{"formula": "Sn3S3Se2Te", "sg": "#156", "xc": "rVV10", "computed energy gap [eV]": 0.00}